Calculated properties

formula & system & method & remark & in-plane infrared intensity I_x + I_y per cell [km/mol] \\
\hline
α-cristobalite SiO2(101) slab bearing 4.9 single silanols (≡Si-OH) per square nanometer of surface & band of the Si-O stretch of O bonded to Si and Ta (mixed with the Ta-O stretch of O bonded to Si and Ta; one mode per cell) at the reacting site after the step Ta-O-H* + HfCl4 → Ta-O-HfCl3* + HCl (earlier: TaCl5 binds at O-H and loses Cl as HCl, then H2O replaces the grafted group's Cl with OH, releasing HCl (four times)), simulation cell of 1.6 nm² & GGA-PBEsol & not checked against measurements; the product may have lower forms; rough, from few k-points & 44 \\